Within MS2, pyrochlore La2Ti2O7 is found to have a CBM effective mass of 0.92 m₀.

ordered Ge2.5Sn0.5N4 [I-4] was studied in PBEsol, where its CBM effective mass equals 0.18 m₀.

h-BN (-0.5% biaxial strain in the (0001) plane) was studied in non-SCC DFTB+LJ (tight binding), where its CBM effective mass equals 0.56 m₀.

Within r2SCAN+D3(BJ), In3GaTe2Se2 [P3m1] (+2% uniaxial strain along [1-100], other dimensions held) is found to have a CBM effective mass of 0.10 m₀.

ordered Hf0.75Zr0.25S1.5Se0.5 [Pm] (+4.5% biaxial strain in the (001) plane, other dimensions held) was studied in optB86b-vdW, where its CBM effective mass equals 0.64 m₀.

Ba4PbZr5O15 [Cmmm] was studied in r2SCAN+rVV10, where its CBM effective mass equals 0.55 m₀.

Li2BrI [R3m] was studied in PBEsol, where its CBM effective mass equals 0.38 m₀.

ordered Mg0.5Hg0.5I2 [P-4m2] was studied in PBE+D3, where its CBM effective mass equals 0.35 m₀.

BiAl3O6 [Cm] was studied in PBEsol, where its CBM effective mass equals 1.19 m₀.

ordered Sn0.2Si0.1Ge0.7C [C2] (+0.75% shear strain between [100] and [001]) was studied in GFN1-xTB (tight binding), where its CBM effective mass equals 0.52 m₀.

A two-dimensional structure of CuBr was studied in GFN1-xTB (tight binding), where its CBM effective mass equals 0.81 m₀.

Within revPBE+D3, Cd3ZnTe2Se2 [Cmm2] (+1.5% uniaxial strain along [010]) is found to have a CBM effective mass of 0.08 m₀.

Within PBE, cubic Ba2BiTaO6 [Fm-3m] (+3% uniaxial strain along [111], other dimensions held) is found to have a CBM effective mass of 0.55 m₀.

K4PbTe3 [I4/mcm] was studied in PBEsol, where its CBM effective mass equals 0.13 m₀.

In3Se2S [Cm] was studied in PBE+D3(BJ), where its CBM effective mass equals 0.09 m₀.

Within PBE, ordered In0.2Ga0.4Al0.4As [Cm] (-2% uniaxial strain along [010]) is found to have a CBM effective mass of 0.04 m₀.

SnSi5C6 [P3m1] (+0.8% uniaxial strain along [0001]) was studied in PBE, where its CBM effective mass equals 0.42 m₀.

Within r2SCAN, CdS [P63mc] is found to have a CBM effective mass of 0.15 m₀. Experiment gives CdS (phase not stated) an electron mass of 0.2 m_e (isotropic).

Within r2SCAN, Pb2TiSnO6 [P4/mmm] (remark: doubtful) is found to have a CBM effective mass of 0.79 m₀.

In2GeSnO7 [Cm] was studied in PBE, where its CBM effective mass equals 0.21 m₀.

Within optB88-vdW, Pb2ZnF6 [I4/mmm] is found to have a CBM effective mass of 0.92 m₀.

Within r2SCAN, HfWO5 [Pm] (+3.6% shear strain between [010] and [001]) is found to have a CBM effective mass of 0.76 m₀.

MgZn5O6 [P3m1] was studied in GLLB-SC, where its CBM effective mass equals 0.28 m₀.

AgScF4 [R-3m] was studied in rSCAN, where its CBM effective mass equals 0.64 m₀.